Simulation summary

formula & case & theory & remark & Ir 4f7/2 BE (vs. EF, one-point calibration to experiment) [eV] & Ir 4f7/2 chemical shift referenced to the substrate's own Ir 4f7/2 line [eV] & initial-state Ir 4f7/2 chemical shift referenced to the substrate signal [eV] & Ir 4f7/2 final-state shift vs. the substrate line [eV] \\
\hline
Ir(111) slab with a p(2×2) array of O adatoms in threefold fcc positions (¼ monolayer) & surface Ir atom (bonded to H and 9 Ir, and to Si of the adsorbate; 1.1 Å below the adsorbate-free surface's top heavy atom; one of 3 alike) beside reacted trisilylamine (split into H4NSi3 (on Ir and O) and 5 × H (on Ir)), 0.98 nm⁻² coverage & r2SCAN ΔSCF on r2SCAN+rVV10 geometries & its lab check passed, but had no case like this; other products may be lower & 60.73 & -0.07 & -0.38 & 0.31 \\